First-principles data

tetragonal ordered CsAgSe0.5Te0.5 [P4mm, tetragonal]
functional: HLE17
electron band mass: 0.27 m0

monoclinic GaB3As2PSb [Cm, monoclinic]
functional: r2SCAN meta-GGA
remark: doubtful: the gap is so narrow that the bands may be inverted
electron band mass: 1.26 m0

rhombohedral RaAlInBr6 [R3, rhombohedral]
functional: SOGGA
electron band mass: 1.05 m0

YHSe2 [Pmn21]
functional: rVV10
electron band mass: 0.89 m0

Cu2CdSiSeSTe2 [P1]
functional: DFT (PBEsol)
electron band mass: 0.08 m0

rhombohedral ordered GaTe0.5S0.5 [R3m, rhombohedral]
functional: mBEEF
electron band mass: 0.21 m0

Ca5Se4Te [I4/m]
functional: DFT-LDA
remark: doubtful
electron band mass: 0.40 m0

monoclinic SrPb2O2I2 [C2/m, monoclinic]
functional: vdW-DF-cx
electron band mass: 0.44 m0

trigonal LiRhS2 [P-3m1, trigonal]
functional: DFT (PBEsol)
electron band mass: 0.60 m0

Rb2Pb2STe2 [C2/m]
functional: r2SCAN meta-GGA
electron band mass: 0.61 m0

monoclinic InAl2P2As [Cm, monoclinic]
functional: TASK
electron band mass: 0.33 m0

monoclinic SrKTlO2 [C2/m, monoclinic]
functional: rVV10
electron band mass: 0.57 m0

K4OBrI [I4mm]
functional: DFT-LDA
electron band mass: 0.34 m0

CaHgBr2 [R-3m]
functional: r2SCAN+rVV10+SOC
electron band mass: 0.50 m0

monoclinic MgHg2Cl6 [C2/m, monoclinic]
functional: r2SCAN+D3(BJ)
electron band mass: 0.46 m0

rhombohedral CdMn2SnO6 [R3, rhombohedral]
functional: HSE06 hybrid DFT
electron band mass: 1.37 m0